First-principles data

Cr1 Hf1 O6 Ti1 in P42nm by r²SCAN+U → average Bader volume of Cr 6.9 Å3, average Bader volume of Hf 9.8 Å3, average Bader volume of Ti 6.9 Å3, average Bader volume of O 12.3 Å3
Pd2 Y1 Zn2 in I4/mmm by r²SCAN → real part of the dielectric constant at a wavelength of 633 nm -13, Im(ε) at 633 nm 11